Calculated properties

[DFT (PBEsol)] O at the Σ19 (331)[1-10] symmetric tilt grain boundary in fcc Cu, one solute atom per 1.11 nm² (remark: only its sign in r2SCAN was checked against measurements): Rice-Wang change in the work of separation per solute atom (negative if embrittling) (solute at its most stable site on either fracture surface) = -1.18 eV
[RPBE] Cl substituting for W at the coincidence interface of tetragonal WSi2(110) with Si-terminated 3C-SiC(111), 1 solute per 0.71 nm², 4:9 surface unit cell match, twist angle 0.2°, SiC strain -1.7% and -2.5% (remark: the same calculation in r2SCAN missed its lab check; an idealized interface, with no sites tried inside the SiC): Rice-Wang change in the work of separation per solute atom (negative if embrittling) (solute on the WSi2 fracture surface) = -3.05 eV
[RPBE] interstitial N at the Σ3 (112)[1-10] symmetric tilt grain boundary in CsCl-type RuAl, one solute atom per 0.87 nm² (remark: not checked against measurements): Rice-Wang change in the work of separation per solute atom (negative if embrittling) (solute at its most stable site on either fracture surface) = -0.77 eV
[DFT (PBEsol)] Mg at the Σ13 (431)[-111] symmetric tilt grain boundary in bcc Mo, Γ = 1/1.01 atoms/nm² (remark: only its sign in r2SCAN was checked against measurements): Rice-Wang change in the work of separation per solute atom (negative if embrittling) (solute left where the cleavage finds it) = -0.95 eV
[DFT (r2SCAN)] aluminum substituting for silicon at the (211) twin boundary in C11b WSi2, Γ = 1/0.85 atoms/nm² (remark: not checked against measurements): Rice-Wang change in the work of separation per solute atom (negative if embrittling) (solute left where the cleavage finds it) = 0.78 eV, change in the work of separation per area (solute left where the cleavage finds it) = 0.15 J/m², free-surface segregation energy from a substitutional site in bulk WSi2 (negative if bound) (solute left where the cleavage finds it) = 0.14 eV
[DFT (PBEsol)] interstitial C at the metastable form of the coincidence interface of C54 TiSi2(001) with N-terminated TiN(111), one solute per 1.38 nm² of interface, 7:19 surface-cell match, rotation angle 4.2°, TiN under -3.1% and -3.6% in-plane strain, a shortest, c longest (remark: the same calculation in r2SCAN missed its lab check; an idealized interface, with no sites tried inside the TiN; the clean interface may be only metastable; the fracture surfaces are metastable; the conductor would break within itself first): Rice-Wang change in the work of separation per solute atom (negative if embrittling) (solute on the TiN fracture surface) = -1.12 eV
[DFT (r2SCAN)] C on the Si site at the Si-terminated CoSi2(111)/Si-terminated 3C-SiC(111) coincidence interface, 1 solute per 1.10 nm², 9:13 surface unit cell match, twist angle 13.9°, SiC strain 1.5% and 1.5% (remark: this method missed its lab check; an idealized interface, with no sites tried inside the SiC; includes a transfer of charge that parted faces wouldn't have): Rice-Wang change in the work of separation per solute atom (negative if embrittling) (solute on the SiC fracture surface) = 0.72 eV, change in the work of separation per area (solute on the SiC fracture surface) = 0.10 J/m²
[RPBE] Sb_Si substitutional defect at the Σ11 (113) symmetric [1-10]-tilt grain boundary in fluorite NiSi2, Γ = 1/0.72 atoms/nm² (remark: not checked against measurements): Rice-Wang change in the work of separation per solute atom (negative if embrittling) (solute at its most stable site on either fracture surface) = -0.87 eV